Simulation summary

As vacancy near the interface of pseudomorphic Al0.25Ga0.75As on GaAs(001), in the Al0.25Ga0.75As, 7.8 Å away from interface 2, site bonded to 1 aluminum and 3 gallium atoms; TASK (remark: one site in one model; a metastable level in HSE06; the same calculation in HSE06 missed its lab check); (+1/0) charge transition level above the VBM of GaAs 0.59 eV; (0/-1) charge transition level above the VBM of GaAs 0.61 eV
an As vacancy near the interface of Al2O3 on As-terminated GaAs(001), 6.5 Å into the GaAs from interface 1, the upper As-terminated (001) face of GaAs against Al2O3, at a site bonded to 4 Ga; TASK (remark: one site in one model; one charge is only metastable; the same calculation in HSE06 missed its lab check); (+3/+2) charge transition level above the VBM of GaAs -0.22 eV; (+3/+1) charge transition level above the VBM of GaAs -0.45 eV; (+2/+1) charge transition level above the VBM of GaAs -0.69 eV
V_O defect in the interface region of HfO2 on GaAs(110), 4.2 Å inside the amorphous HfO2 layer from interface 1, the top (110) GaAs face, 4 Hf neighbours bonded; TASK (remark: one site in one model; one charge is only metastable; the glass itself may hold the carrier; includes a wider rearrangement of the stack; the same calculation in HSE06 missed its lab check); (-1/-2) charge transition level above the VBM of GaAs 1.86 eV
As vacancy near the interface of pseudomorphic In0.5Ga0.5P on GaAs(001), distance from interface 1 into GaAs = 7.7 Å, 4 bonds to Ga; HISS (remark: one site in one model; the same calculation in HSE06 missed its lab check); (+3/+1) charge transition level above the VBM of GaAs 0.17 eV; (+1/-1) charge transition level above the VBM of GaAs 0.97 eV